Computed values

Q: What does HSE06 on r2SCAN geometries give for an O vacancy (charge +1; the missing O was bonded to 3 In; nearest metals In at 1.7 Å, In at 2.1 Å, In at 2.7 Å, In at 3.0 Å and In at 3.5 Å) in amorphous In-Ga-Zn-O (In:Ga:Zn = 10:1:1) (remark: not checked against measurements; a learned potential made the glass; the structure isn't a minimum in HSE06; this form is never the stable one in HSE06)?
A: The In, Ga and H hyperfine-induced ESR width (SD of the full spectrum about its centre) is 315.7 mT, the standard deviation of the full EPR spectrum due to In, Ga and H hyperfine splittings excluding the largest-contributing nucleus is 40.0 mT and the spin-density participation ratio normalised to a cell of about 180 atoms is 0.040.

Task: estimate the r2SCAN+rVV10 with HSE06 band edges result for a Sc atom occupying a W lattice site in 2H-WSe2 (atoms exchanged with reservoirs of the pure elements) (remark: not checked against measurements).
Answer: formation energy ΔEf with the Fermi level at the center of the bandgap -1.03 eV and most stable charge state with the Fermi level at midgap -1 e

Q: What does B3LYP-D4/C-PCM give for the intermediate in the aqueous cleavage of the Ge-F bond of [GeF4-F]⁻ by acid hydrolysis with H3O⁺ (3 further explicit waters, etchant at 1 mol/L, associative path; at this point: adduct)?
A: The Ge(central)–F(leaving) bond length is 1.843 Å, the Ge-O bond length (entering group) is 2.010 Å and the angle of the new bond relative to the bond to the leaving group is 88 degrees.

Q: What does DFT (PBEsol) give for TiO2 (anatase, 16 f.u.) with Ca on 1 of the Ti sites and 2 H in interstitial positions (most stable ordering identified (C2), optimized at zero stress, undistorted anatase axes labeled so that a ≤ b, single-domain state at 0 K and fixed strain) (remark: the same calculation in r2SCAN+rVV10 missed its lab check)?
A: The directionally averaged static relative permittivity εr is 45.5, the static relative permittivity along the a axis is 53.9, the static dielectric tensor component εbb is 53.9 and the static dielectric constant along c is 28.7.